Calculated properties

Mo2C [Pbcn], metal: Li by DFT-r2SCAN -> reduction potential vs. Li 0.00 V, specific capacity for the first step of reduction by lithium 0 mAh/g